Computed values

At the MACE-MPA-0 (machine-learned potential) level, TaB [Cmcm] (+1.6% biaxial strain in the (001) plane) shows a lowest optical phonon frequency at Γ (imaginary shown as negative) of 152.6 cm-1.

At the SevenNet-0 (machine-learned potential) level, CuSc2O [R3m, #160] (-1.5% biaxial strain in the (0001) plane) shows a lowest optical phonon frequency at Γ (imaginary shown as negative) of 121.0 cm-1.

At the PBEsol+U level, SrNiO3 [P63mc, #186] shows a volume per atom of 11.6 Å^3/atom.

According to DFT-PBEsol, ordered Cs0.5Rb0.5LaO2 [P-6m2, #187] (+3% biaxial strain in the (0001) plane) has an E(ε) − E(0) of 20.60 meV per atom and a ⟨σ∥⟩ (tension positive) of 5.339 GPa.

According to evGW0@r2SCAN, MgCd2WO6 [R3] (+3% shear strain between [0001] and [11-20]) has a computed Eg of 4.06 eV.

At the DFT (r2SCAN) level, Sc3MgAg2 [P4/mmm, #123] shows a volume per atom of 21.1 Å^3/atom.

At the PET-MAD-S 1.6 (machine-learned potential) level, SrCaNCl [R3m, #160] (remark: without LO-TO splitting) shows a maximum zone-center phonon frequency (no LO-TO splitting) of 404 cm-1.

At the DFT (LDA) level, HfSi [P63/mmc, #194] (remark: doubtful: it includes the strain energy of another functional's geometry) shows an energy relative to the Cmcm phase of 785.1 meV per atom.

At the vdW-DF-cx level, GaAl2P2Sb [I-4m2, #119] (-1.2% uniaxial strain along [001]) shows a volume per atom of 23.6 Å^3/atom.

According to DFT (r2SCAN), BaSnF6 [Fm-3m, #225] (+1.6% biaxial strain in the (001) plane, other dimensions held) (remark: without LO-TO splitting) has a maximum zone-center phonon frequency (no LO-TO splitting) of 585 cm-1.

At the DD-RSH-CAM+SOC level, BiSbF6 [Amm2] shows a computed Eg of 6.48 eV.

According to DFT (LDA), MgGeN2 [P63/mmc, #194] (on the lattice of FeGeN2) has a density of electronic states g(E) within roughly 0.2 eV on either side of the Fermi level of 0.624 states/eV per atom.

At the r2SCAN+D3(BJ) level, ordered Hf0.25Zr0.75S0.75Se1.25 [P3m1, #156] shows a lowest optical phonon frequency at Γ (imaginary shown as negative) of 16.18 cm-1.

According to hybrid DFT (HSE06), Co2Al2Si [C2/m, #12] has a density of electronic states g(E) within roughly 0.4 eV on either side of the Fermi level of 0.418 states/eV per atom.

At the MACE-MPA-0 (machine-learned potential) level, TaNi6In [P4/mmm] shows a lowest optical phonon frequency at Γ (imaginary shown as negative) of 103.8 cm-1.

According to DFT (r2SCAN), MgHfO3 [R3c, #161] has a stiffness matrix element C33 of 282.7 GPa, a stiffness matrix element C44 of 106.6 GPa, a VRH Poisson's ratio of 0.261, a longitudinal acoustic velocity (polycrystalline average) of 6.511 km s⁻¹, a transverse wave speed cT in a polycrystalline solid of 3.704 km s⁻¹ and an elastic-constant Debye temperature TD of 547.1 K.

According to DFT (r2SCAN), TaNb2Co6Ga3 [Immm] has a net magnetization of 0.50 μ_B/atom.

At the DFT (r2SCAN) level, NbRhPb [F-43m, #216] shows a computed Eg^dir of 1.265 eV.

According to DFT (LDA), Li2MgPbSe3S [P1, #1] has a volume per atom of 24.2 Å^3/atom.

At the DFT-PBEsol level, Sc3CuO6 [P-1] (-1.5% biaxial strain in the (010) plane) shows a computed Eg of 0.84 eV.

At the MS-PBEl level, CaTiCu2 [P4/mmm] (remark: doubtful: it includes the strain energy of another functional's geometry) shows a ΔHf of 0.00 eV/atom.

According to hybrid DFT (HSE06), ordered Sn0.2Ge0.8S0.2Se0.8 [R3m, #160] (-2% uniaxial strain along [0001]) has a computed Eg^dir of 0.606 eV, an E(ε) − E(0) of 0.708 meV per atom and a uniaxial stress (tension positive) of -0.497 GPa.

According to LDA (VWN), MnFeAl2 [P4/mmm] (+1% biaxial strain in the (100) plane) has a density of electronic states g(E) within roughly 0.2 eV on either side of the Fermi level of 0.881 states/eV per atom, a ⟨vF⟩ of 2.591 10⁵ m/s, a spin polarization around the Fermi energy of -44.90 % and a maximum local spin moment of 2.135 Bohr magnetons.

According to MGGAC, HgN2 [C2/m, #12] has a computed Eg of 0.38 eV.

At the M06-SX level, Cs2SrCaI2Br4 [I4/mmm] (on the lattice of Cs2SrMnI2Br4) shows a computed Eg^dir of 5.424 eV.

At the LDA+SOC level, Mg3Se2Te [I-4m2] shows a computed Eg of 1.66 eV.

According to BLYP, Zr2In [I4/mmm, #139] has a computed Eg of 0.00 eV.

At the r2SCAN+rVV10 level, Cu3Sn [P63/mmc] (-1.5% biaxial strain in the (11-20) plane) (remark: doubtful) shows an E(ε) − E(0) of 3.110 meV per atom.

According to DFT (r2SCAN), Pb3SnS2Te2 [P3m1, #156] (at 6 GPa) has a density of electronic states g(E) within roughly 0.2 eV on either side of the Fermi level of 0.353 states/eV per atom.

According to DFT (r2SCAN), ordered Cu3In0.5Ga0.5 [P-6m2, #187] has a D_calc of 9.028 g/cm3, a mean NN distance of 2.578 Å, an a of 5.315 Å, a length of lattice vector c of 4.253 Å and a ⟨d⟩ from the In site to its 12 NNs of 2.664 Å.

At the MGGAC level, ordered Mg0.5Cd0.25Zn0.25Se [P-42m, #111] shows an effective mass of electrons of 0.21 m_0.

According to hybrid DFT (HSE06), In2B4As3Bi3 [P3m1, #156] has a ΔHf of 0.41 eV/atom.